At the HSE06+D3(BJ) level, monoclinic SnPtS2Te2 [P2/m] shows a formation energy per atom of -0.4 eV atom⁻¹. At the BEEF-vdW level, monoclinic Zr3NbPd8 [C2/m] shows a formation energy per atom of -0.6 eV atom⁻¹. At the PET-OMAD-S (machine-learned potential) level, cubic Hf2RuRh [Fm-3m] shows a formation energy per atom of -0.8 eV atom⁻¹. According to optB86b-vdW, rhombohedral LiIn2BiI6 [R3] (remark: doubtful: it includes the strain energy of another functional's geometry) has a formation energy per atom of -0.9 eV atom⁻¹. According to HSE, TaNb2 [Cmcm] has a formation energy per atom of 0.0 eV atom⁻¹. According to MS2, tetragonal GeNb2GaSb2 [P-4m2] (remark: doubtful: it includes the strain energy of another functional's geometry) has a formation energy per atom of -0.5 eV atom⁻¹. According to PET-MAD-S 1.6+D3(BJ) (machine-learned potential), Ba4AsSe2Br [P2/m] has a formation energy per atom of -2.2 eV atom⁻¹. According to LAK, rhombohedral MgLa2SiO6 [R-3] has a formation energy per atom of -3.5 eV atom⁻¹. According to r²SCAN, ZnNi5V4O16 [C2/m] has a formation energy per atom of -2.0 eV atom⁻¹. At the AM05 level, MoPd3 [I4/mmm] shows a formation energy per atom of -0.1 eV atom⁻¹. According to LDA, monoclinic CaGeI4 [C2/m] (remark: doubtful: it includes the strain energy of another functional's geometry) has a formation energy per atom of -1.3 eV atom⁻¹. According to MACE-MPA-0 (machine-learned potential), TaIr [Cmcm] has a formation energy per atom of -0.6 eV atom⁻¹.